DFT results

With DFT (PBEsol), we obtain for CIrV₂ (No. 160) (under uniaxial strain of -0.5% in the [112̄0] direction) a density of states within about 0.2 eV of the Fermi level of 0.579 states/eV per atom, a mean Fermi velocity of 3.101 10⁵ m/s, an energy relative to the unstrained cell of 0.359 meV/atom and a uniaxial stress, positive in tension of -2.187 GPa.